DFT results

Task: estimate the MS-B86bl result for Sc2ZrIn (space group P4/mmm).
Answer: D(E) averaged from about 0.4 eV below to about 0.4 eV above EF 0.924 states/eV per atom

Q: What does LDA give for Sc2Se3 (space group C2/m)?
A: The formation energy from the elements is -1.7 eV/atom.